First-principles data

r²SCAN+rVV10 predicts that Li2Mg3Al2Te2Se5 (P-3m1) has a volume of 23.7 Å^3/atom. r²SCAN+rVV10 predicts that HgNb6S14 (P1) has a volume of 19.6 Å^3/atom. DFT-r2SCAN predicts that AgZn2AlTeS3 (Pmn2_1) has a volume of 22.6 Å^3/atom. DFT-r2SCAN predicts that Zr5RuSb2 (I4/mcm) has a volume of 21.7 Å^3/atom.